First-principles data

crystal, case, method, remark, O 1s core-level shift with respect to the O atom bound to H and C in gaseous AcOH [eV]
F-covered anatase TiO2(101) surface with 5.2 nm⁻² terminal and 5.2 nm⁻² bridging F, "O atom (bonded to H and C; donating an H bond to F) of intact adsorbed acetic acid, surface coverage 0.86 nm⁻²", HSE06 ΔSCF on r2SCAN+rVV10 geometries, not checked against measurements, 0.59